hexagonal BaGa2Rh3 in P6/mmm | r2SCAN meta-GGA | room-temperature resistivity 13 uOhm cm
tetragonal BaPtSn3 in I4mm | PBEsol+SOC | room-temperature resistivity 23 uOhm cm
tetragonal Al8Cu4Pr in I4/mmm | r2SCAN meta-GGA | room-temperature resistivity 14 uOhm cm
tetragonal P2Pd2Sr in I4/mmm | r2SCAN meta-GGA | room-temperature resistivity 24 uOhm cm
Ti6CN in P-31c | r2SCAN meta-GGA | room-temperature resistivity 240 uOhm cm
orthorhombic Pd3Te2 in Cmcm | r2SCAN meta-GGA | room-temperature resistivity 38 uOhm cm
rhombohedral Mo2V2W in R-3m | r2SCAN meta-GGA | room-temperature resistivity 7 uOhm cm
γ′-Fe3NPt | DFT (PBEsol) | room-temperature resistivity 23 uOhm cm
orthorhombic Al4GdNi in Cmcm | DFT (PBEsol) | room-temperature resistivity 21 uOhm cm
orthorhombic CuGe2La in Cmcm | r2SCAN meta-GGA | room-temperature resistivity 36 uOhm cm
MgPtZn2 in I4/mmm | r2SCAN meta-GGA | room-temperature resistivity 8 uOhm cm
Nb3SiC in Cmcm | r2SCAN meta-GGA | room-temperature resistivity 40 uOhm cm
orthorhombic Au3Sc in Pmmn | r2SCAN meta-GGA | room-temperature resistivity 14 uOhm cm
orthorhombic Ag2Ca in Imma | r2SCAN meta-GGA | room-temperature resistivity 8 uOhm cm
tetragonal Fe8Ni in I4/mmm | DFT (PBEsol) | room-temperature resistivity 10 uOhm cm
Co3Al3Si4 in Im-3m | r2SCAN meta-GGA | room-temperature resistivity 30 uOhm cm
tetragonal CdZr2 in I4/mmm | r2SCAN meta-GGA | room-temperature resistivity 39 uOhm cm
tetragonal InMg2Pd in P4/mmm | r2SCAN meta-GGA | room-temperature resistivity 6 uOhm cm
Rh2ZrIn in I4/mmm | r2SCAN meta-GGA | room-temperature resistivity 14 uOhm cm
orthorhombic Cu3Ni in Cmmm | r2SCAN meta-GGA | room-temperature resistivity 3 uOhm cm; vs lab value: Cu0.75Ni0.25 (alloy, Fm-3m): resistivity 30.6 μΩ cm (polycrystal, 293 K, annealed, nominal composition)
HfAl4C4 in P-3m1 | r2SCAN meta-GGA | room-temperature resistivity 110 uOhm cm
cubic AuBiCa | r2SCAN meta-GGA | room-temperature resistivity 37 uOhm cm
Y2Au in Pnma | PBEsol+SOC | room-temperature resistivity 100 uOhm cm
tetragonal In2Pd8S in P4/mmm | r2SCAN meta-GGA | room-temperature resistivity 27 uOhm cm
Y3AlC3 in Pmma | r2SCAN meta-GGA | room-temperature resistivity 34 uOhm cm
TaSi2 in I4/mmm | PBEsol+SOC | room-temperature resistivity 10 uOhm cm; vs lab value: TaSi2 (P6222): resistivity 46 μΩ cm (silicide on bulk Si)
orthorhombic Ni2SiSr in Pmmn | r2SCAN meta-GGA | room-temperature resistivity 11 uOhm cm
tetragonal LaMnSi in P4/nmm | DFT (PBEsol) | room-temperature resistivity 220 uOhm cm
hexagonal RuTe2Zr6 in P-62m | PBEsol+SOC | room-temperature resistivity 56 uOhm cm
C15 HfW2 | PBEsol+SOC | room-temperature resistivity 11 uOhm cm
tetragonal InNi2Sc2 in P4/mbm | r2SCAN meta-GGA | room-temperature resistivity 30 uOhm cm
hexagonal B2Ru3Y in P6/mmm | r2SCAN meta-GGA | room-temperature resistivity 37 uOhm cm